Simulation summary

WVO₄ (tungsten vanadium oxide) in #65, (010)-oriented surface, 6.9 Å slab; DFT-PBE; work function 5.2 eV
ordered Mg₀.₂₅Cd₀.₇₅S(010) slab in #11, 5.7 Å slab; DFT-r2SCAN; work function 4.9 eV
Nb₃Te₄ (niobium telluride) in #176, (0001)-oriented surface, 9.1 Å slab; optB88-vdW; work function 4.7 eV
D022-TiGa₃(100) slab, 5.6 Å slab; DFT-r2SCAN; work function 4.4 eV
trigonal Te in P3221, (10-11) surface, 14.8 Å film; HSE06+D3(BJ); work function 4.8 eV [experimental value: Te (P3121): work function 4.7 eV (contact potential)]
B19 TiAu(110) slab, 4.9 Å slab; DFT-PBEsol; work function 4.7 eV
SnGeHf₂O₆, Nb_{Hf} center in a sheet, 1 out of 6; DFT-r2SCAN (remark: doubtful); work function 3.9 eV
SrPd2Ge2 in I4/mmm, (100) surface, 4.4 Å film; WC; work function 3.5 eV
Fe2Co5 in C2/m, (100) surface, 11.8 Å film; DFT-PBE; work function 4.3 eV
nickel trialuminide(11-20) slab in #166, 5.7 Å slab; DFT-PBE; work function 4.3 eV
ruthenium ditelluride, (010)-oriented film, slab thickness of about 13 Å; rev-vdW-DF2; work function 4.8 eV
TiHfCN(110) slab in #123, 4.5 Å slab; DFT-PBEsol; work function 2.8 eV
ScGe₂SbS₅ in #156, ultrathin sheet, number of layers: 2; r2SCAN+rVV10 (remark: doubtful); work function 6.7 eV
TaTiSi₂ (tantalum titanium silicide), (100)-oriented film, ≈7-Å-thick layer, indices in the ordered crystal's lattice basis; DFT-PBEsol; work function 4.2 eV
indium, (110)-oriented film, around 13 angstroms thick, outermost indium swapped out for tantalum; PW91; work function 4.8 eV
ZrTi₂N₃ (zirconium titanium nitride) in #139, (110)-oriented surface, 6.6 Å slab; DFT-PBE; work function 2.6 eV
L10 FeNi(110) slab in #123, 3.5 Å slab; DFT-PBE; work function 4.6 eV
Ni₂Cu₃ intermetallic in #139, (110)-oriented surface, 7.0 Å slab; DFT-PBEsol; work function 4.9 eV
GaAl in R-3m, (10-10) surface, 10.1 Å film; optB86b-vdW; work function 4.2 eV
TiPdAlAs in Pmn21, (100) surface, 9.0 Å film; DFT (LDA); work function 4.4 eV
AlTaCSi(11-20) slab in #160, 6.1 Å slab; DFT-r2SCAN; work function 4.1 eV
L12 MnPt3 in Pm-3m, (111) surface, 6.7 Å film; DFT-PBE; work function 5.2 eV
ZrTi₃VN₅ (zirconium titanium vanadium nitride) in #107, (110)-oriented surface, 4.3 Å slab; DFT-r2SCAN (remark: doubtful); work function 2.6 eV
Nb₂S₂TeSe, ultrathin sheet; DFT-PBEsol; work function 5.5 eV
CoAl₄ intermetallic in #87, (001)-oriented surface, 7.5 Å slab; DFT-PBEsol; work function 4.2 eV
ordered NiGe₀.₅Si₀.₅(010) slab in #26, 17.2 Å slab; DFT-PBE; work function 4.4 eV
nickel disilicide(111) slab in #225, 12.4 Å slab; DFT-PBEsol; work function 4.6 eV [experimental value: NiSi2 (Fm-3m): work function 5.03 eV]
TiGeSi(010) slab in #43, 6.4 Å slab; WC; work function 4.0 eV
GeIn2Te4 in R-3m, sheet, 1 layer; r2SCAN+rVV10; work function 5.3 eV
Zr₃Te₂S(10-10) slab in #155, 7.4 Å slab; DFT-PBE; work function 3.6 eV
HfVO₄ (hafnium vanadium oxide) in #4, (100)-oriented surface, 9.6 Å slab; DFT-PBEsol; work function 5.0 eV
beta-tin-type InSb in I-4m2, (100) surface, 8.7 Å film; DFT-PBEsol; work function 4.4 eV [experimental value: InSb (zinc blende, F-43m): work function 4.77 eV]